Simulation summary

[r²SCAN] orthorhombic Li5NBr2 [Immm, orthorhombic] (remark: without LO-TO splitting): maximum zone-center phonon frequency (no LO-TO splitting) = 655 cm-1